Within r2SCAN+U, Ba2CaBi2CuF14 [C2/c] is found to have a main component Vzz of the EFG tensor at Ba of -8.19 ×10²¹ V/m², an EFG asymmetry parameter η at the Ba site of 0.19, a modulus of the barium nuclear quadrupole coupling e²Qq/h of 46.7 MHz, a Ba NQR frequency ν_NQR (highest line) of 23.5 MHz, a main component Vzz of the EFG tensor at Ca of -2.62 ×10²¹ V/m² and an EFG asymmetry parameter η at the Ca site of 0.37. Within r2SCAN meta-GGA, tetragonal Ga6MoTi [P4/mmm, No. 123] is found to have a main component Vzz of the EFG tensor at Ti of -1.84 ×10²¹ V/m², an EFG asymmetry parameter η at the Ti site of 0.00, a modulus of the titanium nuclear quadrupole coupling e²Qq/h of 11.0 MHz, a Ti NQR frequency ν_NQR (highest line) of 2.35 MHz, a main component Vzz of the EFG tensor at Mo of -10.7 ×10²¹ V/m² and an EFG asymmetry parameter η at the Mo site of 0.00. Within r2SCAN meta-GGA, CaPd2Au3 [P6/mmm] is found to have a main component Vzz of the EFG tensor at Ca of 3.01 ×10²¹ V/m², an EFG asymmetry parameter η at the Ca site of 0.00, a modulus of the calcium nuclear quadrupole coupling e²Qq/h of 2.97 MHz, a Ca NQR frequency ν_NQR (highest line) of 0.637 MHz, a main component Vzz of the EFG tensor at Pd of -5.34 ×10²¹ V/m² and an EFG asymmetry parameter η at the Pd site of 0.00. Within r2SCAN meta-GGA, monoclinic Ag2As2O7 [C2/m, No. 12] is found to have a main component Vzz of the EFG tensor at Ag of -10.1 ×10²¹ V/m², an EFG asymmetry parameter η at the Ag site of 0.23, a main component Vzz of the EFG tensor at As of 14.3 ×10²¹ V/m², an EFG asymmetry parameter η at the As site of 0.31, a modulus of the arsenic nuclear quadrupole coupling e²Qq/h of 108 MHz and an As NQR frequency ν_NQR (highest line) of 54.7 MHz.